Computed values

HSE06 hybrid DFT predicts that Ti2NiAu in P4mm (+2.4% biaxial strain in the (100) plane, other dimensions held) has a density of electronic states g(E) within roughly 0.2 eV on either side of the Fermi level of 0.505 states/eV per atom, an average v_F of 4.127 10⁵ m/s, a strain energy E_s of 17.74 meV/atom and an average in-plane stress (σ_xx + σ_yy)/2 (tensile > 0) of 7.428 GPa.